Crystal & Case & Method & Bader charge of the As atom (defect charge +3) [e] & Bader charge of the As atom (defect charge +1) [e] & Bader charge of the As atom (defect charge -1) [e] \\
\hline
rocksalt PbSe & As_i defect & r2SCAN+rVV10 & 0.45 & 0.10 & -0.35 \\